Simulation summary

ScAcTl2Te4 in P2/m, #10 was studied in r2SCAN+rVV10, where its calculated energy gap equals 0.53 eV. Hg4As2O7 in Pnma, #62 was studied in hybrid DFT (HSE06), where its calculated energy gap equals 2.29 eV.